{"compound": "lead tin sulfide (PbSnS₂)", "space_group": "Amm2, no. 38", "system": "neutral vacant Pb site, 24-atom cell", "method": "DFT-r2SCAN", "theoretical largest energy gap near the Fermi level [eV]": 1.012, "theoretical energy gap between occupied and unoccupied states [eV]": 0.000, "measured": "undoped PbSnS2 (Pnma): optical gap 1.05 eV"}